Computed values

With PET-OMAD-S (machine-learned potential), we obtain for CaTl3 (space group Pm-3m, No. 221) an arithmetic mean of the Voigt and Reuss shear moduli of 15.71 GPa, a polycrystalline Young's modulus (Hill) of 41.29 GPa, an elastic stiffness constant C11 of 52.00 GPa, an elastic stiffness constant C12 of 29.67 GPa, an elastic stiffness constant C44 of 19.74 GPa and a Poisson's ratio from the Hill-averaged bulk and shear moduli of 0.315.
With PET-OMAD-S (machine-learned potential), we obtain for ordered Al0.5Ga0.5Sb (space group P-4m2, No. 115) an arithmetic mean of the Voigt and Reuss shear moduli of 27.86 GPa, a polycrystalline Young's modulus (Hill) of 70.00 GPa, a maximum zone-centre phonon frequency ω_max of the modelled cell of 322.2 cm-1, an enthalpy of mixing ΔH_mix from the F-43m end members GaSb and AlSb of 3.818 meV per atom, a Poisson's ratio from the Hill-averaged bulk and shear moduli of 0.256 and a longitudinal wave velocity of the polycrystalline aggregate of 4.165 km/s.